DFT results

Calculations on triclinic C3H6N8 (P-1, #2) with r2SCAN yield a calculated band-gap energy of 4.32 eV.